crystal, space group, system, experiment, method, theoretical VBM–CBM gap [eV]
BaCu2SnSe4, Ama2, -, band gap 1.72 eV (orthorhombic), PBE, 0.41
wurtzite AlN, P63mc, -, "band gap 6.0 eV (wurtzite, 300 K)", HSE06, 5.71
InAu2Sb3, P3m1, -, -, LDA, 0.00
SnGe3Se4, Pm, -, -, PBE0@PBE, 1.72
IrPtPd2Si4, Pm, -, -, LAK, 0.00
NbOCl3, P-421m, +2.4% uniaxial strain along [100], -, r2SCAN+D3(BJ), 3.18
GaAlNP, P3m1, under uniaxial strain of +1.2% in the [11-20] direction, -, LDA, 0.00
tungsten disulphide (WS2), -, ultrathin sheet, -, HSE06@PBE, 2.34
CaAu2Si2, I4/mmm, -, -, vdW-DF-cx, 0.00
β-iron monoboride, -, +0.8% (001) biaxial strain, "unstrained FeB (Pnma): band gap 0 eV (a metal, no gap)", BLYP, 0.00
ScFeGe, P-62m, -, -, PW91, 0.00
HgCd3S3Se, P3m1, -, -, HSE06@PBE, 0.86